formula & symmetry & functional & incompressibility [GPa] & experiment \\
\hline
B2 ZnY & Pm-3m & rev-vdW-DF2 & 64 & bulk modulus 62 GPa \\
orthorhombic Rh4AgCu & Amm2 & PBEsol & 229 & - \\